Formula  Symmetry  Theory  Elastic modulus c46 [GPa]
Mg4MnO5  C2/m  r2SCAN+U  15.9